Calculated properties

crystal  symmetry  case  method  remark  result
Zn$_{6}$CuHf$_{2}$(0001) slab  P-3m1, trigonal  11.1 Å film  r²SCAN  -  γ$_{surf}$ 1.29 J m-2
Nb3Ag2  I4/mmm  (110) surface, 9.5 Å film  HSE  -  workfunction 4.42 eV
ScNi2Zn  P4/mmm  -  PBEsol+DMFT  -  maximum dynamically screened moment of a d shell in the paramagnetic state 0.054 Bohr magnetons; maximum equal-time d-shell moment 0.965 Bohr magnetons; effective mass enhancement 1.196
Au$_{6}$SrSi  R-3m, rhombohedral  -  r²SCAN  -  atomic volume 21.6 Å³/atom
cesium tetrahydridoborate(001) slab  F-43m, cubic  3.6 Å film  r2SCAN+D3(BJ)  -  γ$_{surf}$ 0.14 J m-2
CuIrO$_{4}$  I4$_{1}$md, tetragonal  neutral vacant O site (Va$_{\mathrm{O}}$) (next to 1 Cu and 2 Ir), 24-atom cell  optB86b-vdW+U  -  DOS near E$_{F}$ (about ±0.4 eV) 0.587 states/eV per atom
B2 AlY(110) slab  -  7.6 Å film  r2SCAN+rVV10  -  DOS near E$_{F}$ (about ±0.2 eV) 0.943 states/eV per atom
ZnAg$_{4}$  C2/m, monoclinic  Cu substituting for Ag (Cu$_{\mathrm{Ag}}$) (next to 8 Ag and 4 Zn), 1 in 28  N12  -  DOS near E$_{F}$ (about ±0.4 eV) 0.262 states/eV per atom
Ba$_{4}$SiGeO$_{8}$  Pm, monoclinic  -  r²SCAN  -  formation energy per atom -2.95 eV atom⁻¹
Ba2LaRuO6  P-1  Zr substituting for La, 1 in 4  r²SCAN  not the ground state  substitution energy E$_{sub}$ -1.16 eV
Zn$_{3}$MgO$_{4}$(100) slab  Cmcm, orthorhombic  7.8 Å film  GGA-PBEsol  -  γ$_{surf}$ 2.81 J m-2
InLa$_{3}$Mg$_{2}$(101) slab  P4/mmm, tetragonal  14.8 Å film  HSE  -  workfunction 2.88 eV
AlIn$_{3}$Pd$_{4}$  P4/mmm, tetragonal  Mg substituting for In (Mg$_{\mathrm{In}}$) (next to 1 Al, 5 In and 8 Pd), 1 in 12  HSEsol  -  DOS near E$_{F}$ (about ±0.4 eV) 0.236 states/eV per atom
bismuth oxytelluride  I4/mmm, tetragonal  Be substituting for Bi (Be$_{\mathrm{Bi}}$), 1 in 10  HSE  -  substitution energy E$_{sub}$ -1.03 eV
Zn$_{2}$Au$_{2}$Ti  Cmcm, orthorhombic  -  HSE  -  DOS near E$_{F}$ (about ±0.2 eV) 0.314 states/eV per atom
Pt4Zn3Ga  I4/mmm  (100) surface, 6.0 Å film  GGA-PBEsol  -  calculated energy band gap 0.00 eV